a-Si₃N₄ with 4.3 NH₂ sites/nm² and 4.3 NH sites/nm², band of the symmetric Si-C stretch of CH3 bonded to Si (one mode per cell) at the reacting site after the step N-H* + SiMe3(NMe2) → N-SiMe3* + HNMe2, simulation cell of 1.2 nm²; r2SCAN+rVV10 (remark: such values missed their lab check in r2SCAN+rVV10; one small patch, and a learned potential made the glass; the product may have lower forms; less sure, as it couples to atoms that were held); harmonic wavenumber: 642 cm-1; harmonic wavenumber with D in place of H: 572 cm-1
surface step Rh(CH₂CHCH₂)(CO)₂* + O* → Rh(CO)₂* + CH₂CH(CH₂)O* on the (100) face of rhodium; harmonic transition-state theory on r2SCAN+rVV10//rev-vdW-DF2 (remark: the same calculation in rev-vdW-DF2 missed its lab check on barriers; the saddle is only one stage's, and another may be higher; a much lower path may exist; DFT didn't follow the whole path); log10 of the forward rate constant in s⁻¹ (200 °C, per site at unit coverages): -2.9; log10 of the forward rate constant in s⁻¹ (300 °C, per site at unit coverages): -0.1; log10 of the forward rate constant in s⁻¹ (400 °C, per site at unit coverages): 1.8; log10 of the backward rate constant in s⁻¹ (300 °C, per site at unit coverages): 4.2
amorphous In-Zn oxide (In:Zn = 1:1), Zn atom (neighbours O at 1.97, 1.98, 2.02 and 2.10 Å; nearest metal Zn at 2.95 Å; 2.08 Å from the defect) at an O vacancy (charge +2; the missing O was bonded to 2 In and 2 Zn; nearest metals Zn at 2.1 Å, In at 2.3 Å, Zn at 2.5 Å, In at 3.0 Å and In at 3.6 Å); HSE06 on r2SCAN geometries (remark: such values missed their lab check; a learned potential made the glass; includes a lasting rearrangement of the glass); quadrupole coupling C_Q of ⁶⁷Zn: 26.5 MHz; field-gradient asymmetry η: 0.34
second transition state in Ge-O bond breaking of GeH(SiH₃)₂-OH (a SiGe cluster) by H₃O⁺-driven acid hydrolysis in water, 3 further explicit waters, etchant at 1 mol/L, associative path; at this point: Ge-O breaks and H transfer; ωB97M-V/SMD//B3LYP-D4; Ge-O Wiberg bond order (bond to the leaving group): 0.11; intrinsic atomic orbital charge on the central Ge: 0.45 e; intrinsic atomic orbital charge on the leaving O: -0.75 e
ZrO₂:Zn (Pca2₁, 3.12% cation-site substitution, 1.56% of O sites vacant for charge balance), (001) layer, +2% biaxial strain, one quasi-random Zr₃₁ZnO₆₃ structure, lowest polarization-inversion path found with no constraint on the path, 32 formula units; DFT (PBEsol) (remark: not checked against measurements; the path passes a structure below both polar states); switching barrier: 10.7 meV per formula unit
H at an interstitial site in amorphous In-Hf oxide (In:Hf = 5:1 at. ratio), site-averaged value; HISS + transition-state theory with r2SCAN prefactors (remark: a learned potential made the glass; not checked against measurements; only 7 of 18 sites gave a value; in r2SCAN it would probably ionise first at some sites; a larger cell would probably lower r2SCAN's barrier at some sites); log10 of the lowest-barrier hop's rate per second (charge -1, from H on metal to a hydroxyl, at 100 °C): -0.1; log10 of the lowest-barrier hop's rate per second (charge -1, from H on metal to a hydroxyl, at 250 °C): 3.6; log10 of the lowest-barrier hop's rate per second (charge -1, from H on metal to a hydroxyl, at 400 °C): 5.7
reaction Al(Me-amd)* → Al* + Me-amd* on Al-terminated Ni2Al3(10-11), Me-amd: N,N'-dimethylacetamidinate; optB88-vdW//rev-vdW-DF2 (remark: this method puts whole depositions too far uphill); reaction energy (each species adsorbed separately): -0.43 eV
single Au atom adsorbed on Zn(0001); RPBE (remark: the same calculation in r2SCAN+rVV10 missed its lab check on metal adatoms); adsorption energy from the free atom (negative if bound): -2.106 eV
wurtzite AlN [P63mc], Pt on Al's site, net spin 1 μB at charge +2 and 2 μB at charge +1; HISS (remark: such barriers missed their lab check, and real ones can be far lower); Marcus capture barrier (hole capture at charge +1): 0.02 eV
Ge on Zr's site in amorphous Zr41Si11N48, mean over sites; PBEsol on r2SCAN geometries (remark: not checked against measurements; a learned potential made the glass; other atoms move most in some hops; some hops differ from the host atom's; sites were chosen for an easy hop of the host's atom); activation energy of the vacancy hop relative to Zr's own (barrier difference less binding): -1.32 eV
Al/Ru-terminated RuAl(110) with adsorbed Al(CH₃)Cl₂; optB88-vdW//rev-vdW-DF2 (remark: the same calculation in rev-vdW-DF2 missed its lab check); adsorption energy (negative if bound): -2.11 eV; formation energy (against Al(s), CH4(g), HCl(g) and H2(g)): -3.89 eV
Mo [No. 229], ordered alloy with Ir substituting for 1 of 16 Mo atoms, charge-neutral Mo₁₅Ir cell with Pm-3m symmetry, uniaxial tensile loading along [100], all other stress components relaxed to zero; r2SCAN meta-GGA; true tensile stress (at 1% tensile strain): 3.52 GPa; true tensile stress (at 2.5% tensile strain): 8.48 GPa; true tensile stress (at 5% tensile strain): 15.7 GPa; true tensile stress (at 7.5% tensile strain): 21.1 GPa; true tensile stress (at 10% tensile strain): 24.5 GPa; true tensile stress (at 11.2% tensile strain): 25.3 GPa
interstitial Li in amorphous Ru₅₀Ti₅₀, initially placed in the largest voids and relaxed, averaged over sites; RPBE on r2SCAN geometries (remark: the same calculation in r2SCAN missed its lab check; a learned potential made the glass; some hops don't start from their lowest state; single hops understate the barrier to diffusion); barrier of the easiest single hop: 0.73 eV
α-cristobalite SiO₂(101) with 4.9 NH₂ per nm², etch step (*O)SiF3 + HF(g) → *OH + SiF4(g) (HF breaking the last Si-O back bond; once the site has reacted with 2 HF), in-plane cell area of 1.63 nm²; HSE06-D3(BJ)//r2SCAN+rVV10 with a CCSD(T) cluster correction (remark: r2SCAN+rVV10 missed its lab check on barriers; the surface is metastable, as it has a lower form); activation barrier (from the adsorbed state): 1.42 eV; transition-state energy (relative to the separated reactants): 0.71 eV; reverse barrier (from the adsorbed products): 0.92 eV
β-Ga₂O₃ [No. 12], lithium-for-gallium substitution, charge 0, spin 1, on the Ga site with 4 O at a mean 1.84 Å, about C1 symmetry, nucleus: O with 3 Ga at 1.85 to 1.93 Å, 2.72 Å from the atom with the most spin; r2SCAN on HSE06 geometries (remark: in a test radical the isotropic part was over 25% off the all-electron value); isotropic ¹⁷O hyperfine coupling a: -4.70 MHz; axial ¹⁷O hyperfine coupling b (A∥ = a + 2b): -4.36 MHz
substitutional N on an O site with added H near the amorphous HfO₂/amorphous In₂O₃ interface, in the amorphous In₂O₃, 0.6 Å away from interface 1; TASK (remark: one site in one model; a metastable level in HSE06; the glass itself may hold the carrier; the passivant doesn't stay bonded at the defect; its depth differs with its charge; the same calculation in HSE06 missed its lab check); transition level above valence band of amorphous In2O3 (+1/0): 0.63 eV